{"compound": "amorphous HfO2 with 6.7 OH per nm²", "system": "F atom (bonded to 2 Hf of the surface) of reacted XeF2 (split into Xe (with no bond to the surface) and 2 × F (on Hf)), coverage 0.84 per nm²", "method": "HSE06 ΔSCF on r2SCAN+rVV10 geometries", "remark": "its lab check passed, but had no case like this; one small patch, and a learned potential made the glass; other products may be lower", "F 1s XPS peak position on a binding-energy scale zeroed at the adsorbate-free surface's vacuum level and calibrated with one measured line [eV]": 688.89}
{"compound": "hydroxylated α-Al2O3(0001), with 15.3 bridging OH per nm²", "system": "F atom (bonded to Al; one of 3 alike) of intact adsorbed AlF3, coverage 0.73 per nm²", "method": "r2SCAN ΔSCF on r2SCAN+rVV10 geometries", "remark": "its lab check passed, but had no case like this", "F 1s XPS peak position on a binding-energy scale zeroed at the adsorbate-free surface's vacuum level and calibrated with one measured line [eV]": 690.00}
{"compound": "α-cristobalite SiO2(101) surface with 4.9 Si-CH3 groups per nm²", "system": "F atom (bonded to Si of the surface) of reacted WF6 (split into CH3F5W (with CH3 from the slab, with no bond to the surface) and F (on Si)), 0.61 nm⁻² coverage", "method": "PBEsol ΔSCF on r2SCAN+rVV10 geometries", "remark": "its lab check passed, but had no case like this; other products may be lower", "F 1s XPS peak position on a binding-energy scale zeroed at the adsorbate-free surface's vacuum level and calibrated with one measured line [eV]": 691.60}
{"compound": "(2×2)-O_hcp/Ru(0001) at θ_O = 0.25", "system": "F atom (in CF; bonded to C) of reacted CF2 (split into CF (on Ru) and F (on Ru)), 0.99 nm⁻² coverage", "method": "RPBE ΔSCF on r2SCAN+rVV10 geometries", "remark": "its lab check passed, but had no case like this; other products may be lower", "F 1s core-level binding energy relative to EF (calibrated against one experimental peak) [eV]": 685.81}
{"compound": "dimerized Si(100) (2×1) with a monolayer of F, one on each dimer atom", "system": "F atom (bonded to Si of the surface; one of 2 alike) of reacted F2 (split into 2 × F (on Si)), 0.85 nm⁻² coverage", "method": "HSE06 ΔSCF on r2SCAN+rVV10 geometries", "remark": "other products may be lower", "F 1s XPS peak position on a binding-energy scale zeroed at the adsorbate-free surface's vacuum level and calibrated with one measured line [eV]": 692.07}
{"compound": "amorphous Si3N4 with 4.3 NH2 and 4.3 NH per nm²", "system": "F atom (bonded to Si of the surface) of reacted NF3 (split into N2 (with N from the slab, with no bond to the surface), 2 × F (on Si) and HF (with H from the slab, with no bond to the surface)), coverage 0.86 per nm²", "method": "PBEsol ΔSCF on r2SCAN+rVV10 geometries", "remark": "its lab check passed, but had no case like this; one small patch, and a learned potential made the glass; the surface is metastable, as it has a lower form; other products may be lower", "F 1s XPS peak position on a binding-energy scale zeroed at the adsorbate-free surface's vacuum level and calibrated with one measured line [eV]": 689.95}